First-principles data

| formula | symmetry | theory | result |
|---|---|---|---|
| Ba2Ni2As2N | C2/m, monoclinic | r2SCAN | elastic constant C11 128 GPa; elastic constant C12 38.5 GPa; elastic constant C13 36.3 GPa; elastic constant C22 125 GPa; elastic constant C23 41.0 GPa; elastic constant C33 82.3 GPa |
| Cu12GaGe3 | P4/mmm, tetragonal | r2SCAN | mean Bader atomic volume of copper 11.6 Å³; mean Bader atomic volume of gallium 12.9 Å³; mean Bader atomic volume of germanium 14.8 Å³ |
| Y3Mg3Ag2Au | P-62m, hexagonal | r2SCAN | average net Bader charge per Y atom 1.58 e; average net Bader charge per Mg atom 1.31 e; average net Bader charge per Ag atom -2.62 e; average net Bader charge per Au atom -3.42 e |
| LaYIrZn | F-43m | r2SCAN | unscreened Drude plasma frequency ħω_p 4.69 eV; lowest plasmon energy 12.11 eV; total solar absorptance of an opaque surface 42 %; visible light transmittance of a 10 nm film 36 %; average interband ε₂ between 800 and 2500 nm 39 |